Computed values

MnBeB3 (space group P2/m) | DFT-PBEsol | density: 4.25 g cm⁻³ | E_hull (compound itself excluded from the hull): 117 meV atom⁻¹ | DOS at E_F: 0.14 per eV per atom
Cs8KYZr3Sb4As4 (space group C2) | DFT-r2SCAN | density: 4.07 g cm⁻³ | E_hull (compound itself excluded from the hull): 115 meV atom⁻¹ | cohesive energy E_c: 3.13 eV atom⁻¹
Nb6IrSi (space group P-4m2) | DFT-r2SCAN | density: 9.60 g cm⁻³ | E_hull (compound itself excluded from the hull): 40 meV atom⁻¹ | cohesive energy E_c: 6.75 eV atom⁻¹ | DOS at E_F: 0.79 per eV per atom
V6ReFe3 (space group R-3m) | DFT-r2SCAN | density: 8.56 g cm⁻³ | E_hull (compound itself excluded from the hull): 47 meV atom⁻¹ | cohesive energy E_c: 5.10 eV atom⁻¹ | DOS at E_F: 0.67 per eV per atom
CaMgSn2Sb4 (space group R-3m) | r²SCAN+rVV10 | density: 5.73 g cm⁻³ | E_hull (compound itself excluded from the hull): 188 meV atom⁻¹ | cohesive energy E_c: 3.01 eV atom⁻¹ | DOS at E_F: 0.62 per eV per atom
TiIr (space group Cmmm) | DFT-r2SCAN | density: 13.43 g cm⁻³ | cohesive energy E_c: 6.86 eV atom⁻¹ | DOS at E_F: 0.645 per eV per atom
InZr2Se4 (space group P2/m) | r²SCAN+rVV10 | density: 5.22 g cm⁻³ | E_hull (compound itself excluded from the hull): 40 meV atom⁻¹ | cohesive energy E_c: 4.94 eV atom⁻¹ | DOS at E_F: 0.36 per eV per atom
Mn3CoB4 (space group Pm) | DFT-r2SCAN | density: 6.79 g cm⁻³ | E_hull (compound itself excluded from the hull): 38 meV atom⁻¹ | cohesive energy E_c: 5.28 eV atom⁻¹ | DOS at E_F: 0.32 per eV per atom
NaTaS2 (space group P63/mmc) | DFT-r2SCAN | density: 6.30 g cm⁻³ | E_hull (compound itself excluded from the hull): -35 meV atom⁻¹ | cohesive energy E_c: 5.11 eV atom⁻¹
(CF4)(NOF3) (space group R3m) | r²SCAN+rVV10 | density: 2.15 g cm⁻³ | E_hull (compound itself excluded from the hull): 12 meV atom⁻¹ | cohesive energy E_c: 3.43 eV atom⁻¹
orthorhombic perovskite SrRhO3 | DFT-r2SCAN | density: 6.53 g cm⁻³ | E_hull (compound itself excluded from the hull): 20 meV atom⁻¹ | cohesive energy E_c: 4.97 eV atom⁻¹ | DOS at E_F: 0.41 per eV per atom
Fe2Ga (space group I4/mmm) | DFT-r2SCAN | density: 8.09 g cm⁻³ | E_hull (compound itself excluded from the hull): 21 meV atom⁻¹ | cohesive energy E_c: 4.16 eV atom⁻¹ | DOS at E_F: 0.30 per eV per atom
SrMg2F6 (space group Pnma) | DFT-r2SCAN | density: 3.63 g cm⁻³ | E_hull (compound itself excluded from the hull): 12 meV atom⁻¹ | cohesive energy E_c: 5.12 eV atom⁻¹
Mg3BeS4 (space group P-43m) | DFT-r2SCAN | density: 2.14 g cm⁻³ | E_hull (compound itself excluded from the hull): 78 meV atom⁻¹ | cohesive energy E_c: 4.08 eV atom⁻¹
Ca2SnSiO4IBr (space group P-1) | r²SCAN+rVV10 | density: 3.94 g cm⁻³ | E_hull (compound itself excluded from the hull): 31 meV atom⁻¹ | cohesive energy E_c: 5.26 eV atom⁻¹
Ag2ZnSiO4 (space group Pc) | DFT-r2SCAN | density: 5.97 g cm⁻³ | E_hull (compound itself excluded from the hull): 15 meV atom⁻¹ | cohesive energy E_c: 4.51 eV atom⁻¹
Pb4MgSe5 (space group I4/m) | r²SCAN+rVV10 | density: 7.55 g cm⁻³ | E_hull (compound itself excluded from the hull): 34 meV atom⁻¹ | cohesive energy E_c: 3.56 eV atom⁻¹
MgGa2ZrN4 (space group Pc) | DFT-r2SCAN | density: 5.10 g cm⁻³ | cohesive energy E_c: 5.05 eV atom⁻¹
Be2Ge3O8 (space group Pmn21) | DFT-r2SCAN | density: 5.41 g cm⁻³ | E_hull (compound itself excluded from the hull): 44 meV atom⁻¹ | cohesive energy E_c: 5.37 eV atom⁻¹
TaZn2Al (space group P4/mmm) | DFT-r2SCAN | density: 9.43 g cm⁻³ | E_hull (compound itself excluded from the hull): 43 meV atom⁻¹ | cohesive energy E_c: 3.83 eV atom⁻¹ | DOS at E_F: 0.20 per eV per atom
PtBe4Al (space group P63mc) | DFT-r2SCAN | density: 7.24 g cm⁻³ | E_hull (compound itself excluded from the hull): 49 meV atom⁻¹ | cohesive energy E_c: 4.52 eV atom⁻¹ | DOS at E_F: 0.21 per eV per atom
Li6Al2Si (space group P-3m1) | DFT-PBEsol | density: 1.50 g cm⁻³ | E_hull (compound itself excluded from the hull): 11 meV atom⁻¹ | DOS at E_F: 0.22 per eV per atom
KMn3N (space group P4/mmm) | DFT-r2SCAN | density: 4.45 g cm⁻³ | E_hull (compound itself excluded from the hull): 737 meV atom⁻¹ | cohesive energy E_c: 2.63 eV atom⁻¹ | DOS at E_F: 0.49 per eV per atom
GdCuO2 (space group R-3m) | r²SCAN+U | density: 6.54 g cm⁻³ | E_hull (compound itself excluded from the hull): 19 meV atom⁻¹
Te2Se (space group P21212) | DFT-r2SCAN | density: 5.01 g cm⁻³ | E_hull (compound itself excluded from the hull): 37 meV atom⁻¹ | cohesive energy E_c: 2.33 eV atom⁻¹
PbHfV2O8 (space group P-1) | r²SCAN+U | density: 7.11 g cm⁻³
Ni3PH (space group R-3c) | DFT-r2SCAN | density: 7.61 g cm⁻³ | E_hull (compound itself excluded from the hull): 144 meV atom⁻¹ | cohesive energy E_c: 4.14 eV atom⁻¹ | DOS at E_F: 0.47 per eV per atom
Hf6BC5 (space group C2/m) | DFT-r2SCAN | density: 12.44 g cm⁻³ | E_hull (compound itself excluded from the hull): 88 meV atom⁻¹ | cohesive energy E_c: 7.84 eV atom⁻¹ | DOS at E_F: 0.22 per eV per atom
Pb2TiO4 (space group P42/mbc) | r²SCAN+U | density: 7.66 g cm⁻³ | E_hull (compound itself excluded from the hull): 14 meV atom⁻¹
K3AgWMo3O12 (space group R-3m) | DFT-r2SCAN | density: 6.16 g cm⁻³ | E_hull (compound itself excluded from the hull): 62 meV atom⁻¹ | cohesive energy E_c: 5.29 eV atom⁻¹ | DOS at E_F: 0.25 per eV per atom
Ti3NbN4 (space group Cmmm) | DFT-r2SCAN | density: 6.19 g cm⁻³ | E_hull (compound itself excluded from the hull): 54 meV atom⁻¹ | cohesive energy E_c: 6.68 eV atom⁻¹ | DOS at E_F: 0.42 per eV per atom
antiperovskite Sr3SbN (space group Pm-3m) | r²SCAN+rVV10 | density: 4.81 g cm⁻³ | E_hull (compound itself excluded from the hull): -105 meV atom⁻¹ | cohesive energy E_c: 3.85 eV atom⁻¹